DFT results

compound  space group  case  theory  result
SnSi2C3  Imm2  N substituting for C (4-fold site), 1 in 15  DFT-PBE  calculated max. energy gap near EF 1.014 eV; calculated ε(lowest unoccupied) − ε(highest occupied) 0.000 eV
AlFe2Mn  Immm  Cd_Al center, +0.75% (100) biaxial strain ({110} of the parent cubic lattice), 1 out of 8 replaced  DFT-PBEsol  substitutional energy 3.11 eV